LaAuO3 (space group Ama2)
functional: r2SCAN meta-GGA
heat of formation: -2.1 eV atom⁻¹

AgCuS₄ (space group P2/m, #10)
functional: r2SCAN+rVV10
heat of formation: -0.1 eV atom⁻¹

YCo₃B (space group Pm3̄m, #221)
functional: r2SCAN meta-GGA
volume per atom: 12 Å³ per atom

ZrO₂ (zirconia) (space group P4/nmm, #129)
functional: DFT (PBE)
magnetization M: 0.0 Bohr magnetons per atom